Calculated properties

[HSE06 on r2SCAN geometries] amorphous InGaZnO4 (a-InGaZnO4), O atom (bonded to 2 In and 1 Zn; 3.93 Å from the defect) at interstitial H (charge -1; as a hydroxyl; nearest metals Zn at 2.5 Å, Zn at 2.5 Å, Ga at 2.7 Å, In at 2.9 Å and Ga at 3.0 Å) (remark: such values missed their lab check; a learned potential made the glass; it may ionize in a larger cell; metals trap two of the electrons, and in HSE06 such forms are almost never as stable as charge +1): quadrupole coupling C_Q of ¹⁷O = 5.16 MHz